First-principles data

We ran DFT (PBEsol) on a neutral scandium monovacancy (V_Sc) (site 1 of 5) in HfMgSc14 (P4/mmm, tetragonal) (supercell size: 32 atoms, reference: pure elements) and found that its formation energy is 1.72 eV.
When a neutral nickel-on-magnesium antisite (Ni_Mg) in BMgNi3 (Pm-3m, cubic) (supercell size: 35 atoms, reference: pure elements) is calculated with r2SCAN meta-GGA, the formation energy is 1.83 eV.
When a neutral hafnium monovacancy (V_Hf) in HfMoRhZr (P4mm, tetragonal) (supercell size: 32 atoms, reference: pure elements) is calculated with DFT (PBEsol), the formation energy is 4.53 eV.
We ran DFT-LDA on a neutral calcium monovacancy (V_Ca) in Au3Ca3Mg2 (P-31m, trigonal) (supercell size: 48 atoms, reference: pure elements) (remark: doubtful: it includes the strain energy of another functional's geometry) and found that its formation energy is 2.98 eV.